Calculated properties

## RuBiAs (space group P21/c)
r²SCAN results
shortest distance between two atoms: 2.387 Å

## Mg2CdZnO4 (space group Cm)
HSE results
shortest distance between two atoms: 1.954 Å

## Ti2Cr2C3 (space group C2/m)
r²SCAN results
remark: doubtful: the cells may be in different spin or electronic states, so their differences needn't come from the stated change
shortest distance between two atoms: 1.926 Å

## Fe3 Mn2 Ni2 (space group C2/m)
GGA-PBEsol results
remark: not the ground state; doubtful
shortest distance between two atoms: 2.337 Å

## RbSnCl2I (space group P21/m)
r²SCAN results
shortest distance between two atoms: 2.489 Å

## K2 Pb1 Se1 Te1 (space group P2_1/m)
HSE results
shortest distance between two atoms: 2.681 Å

## Cr1 Rh2 Te4 (space group C2/m)
GGA-PBEsol results
shortest distance between two atoms: 2.632 Å

## Cd1 Hg1 Mg2 Se4 (space group Cm)
HSE results
shortest distance between two atoms: 2.571 Å

## Al1 Fe2 Pd8 (space group C2/m)
r²SCAN results
shortest distance between two atoms: 2.582 Å

## Rh1 V1 (space group P2/m)
r²SCAN results
shortest distance between two atoms: 2.488 Å

## In2 Mn1 S6 Zr2 (space group C2/m)
HSE results
remark: not the ground state
shortest distance between two atoms: 2.561 Å

## Ag1 Cu1 (space group P2_1/m)
r²SCAN results
shortest distance between two atoms: 2.495 Å